Computed values

## rhombohedral ordered Sn₀.₂₅Si₀.₂₅Ge₀.₅ (R3̄m, rhombohedral)
PBE results
DOS near EF (about ±0.2 eV): 0.198 states/eV per atom

## rhombohedral Hf₃Nb₂N₅ (R3̄m, rhombohedral)
LDA (VWN) results
DOS near EF (about ±0.2 eV): 0.347 states/eV per atom

## In2AlBi3 (P3m1)
LDA results
elastic stiffness coefficient c33: 75.93 GPa
elastic stiffness coefficient c44: 17.49 GPa
Poisson's ratio νH in the Hill approximation: 0.300
polycrystalline longitudinal elastic wave velocity vl: 3.096 km/s
polycrystalline transverse sound velocity: 1.656 km/s
elastic-constant Debye temperature TD: 168.9 K

## CrTiHfN3 (P3m1), +2% biaxial strain in the (0001) plane
PBE results
DOS near EF (about ±0.2 eV): 0.415 states/eV per atom
spin polarization near EF: -3.21 %
highest spin moment of any atom: 2.005 μB
strain energy per atom: 11.31 meV atom⁻¹
mean in-plane stress σ∥ (positive = tensile): 8.649 GPa

## Na3SbO4 (I-43m)
revTPSS results
remark: doubtful: it includes the strain energy of another functional's geometry
formation enthalpy: -1.49 eV per atom
measured: Na3SbO4 (phase not stated): formation enthalpy = -352 kcal/mol (298 K)

## orthorhombic RbOH (Cmcm, orthorhombic), +1% (001) biaxial strain
PBE results
lowest zone-centre optic mode frequency (negative when imaginary): -129.1 cm^-1

## tetragonal Li₄SrSe₂Br₂ (P4/mmm, tetragonal)
SevenNet-0+D3(BJ) (machine-learned potential) results
B0: 28 GPa

## IrCoNi2Al4 (Pmmm)
rVV10 results
DOS near EF (about ±0.2 eV): 0.449 states/eV per atom